Computed values

Al3InSbAs3 (P3m1, no. 156), (0001) biaxial strain, ε = -2%
functional: DFT (PBEsol)
electron effective mass m*: 0.08 m0

tetragonal SrHfO3 (I4/mcm), at 3 GPa
functional: hybrid DFT (HSE06)
electron effective mass m*: 0.58 m0

ZnLi2GeTe4 (I-42m, no. 121)
functional: DFT (r2SCAN)
electron effective mass m*: 0.24 m0

AuLa2LiO2Te2 (P-4m2, no. 115), at the lattice parameters of LiLa2AuO2Se2
functional: DFT (PBEsol)
electron effective mass m*: 0.37 m0

Tl2PbCaSe2Br2 (R3m, no. 160)
functional: r2SCAN+rVV10
electron effective mass m*: 0.53 m0

Ti3ZrO8 (Pm, no. 6)
functional: DFT (PBEsol)
electron effective mass m*: 3.46 m0

CsGeBiI6 (P-31c)
functional: DFT (r2SCAN)
electron effective mass m*: 0.64 m0

Ge2Bi2Se5, sheet, +0.5% biaxial strain in its plane
functional: DFT (r2SCAN)
electron effective mass m*: 0.13 m0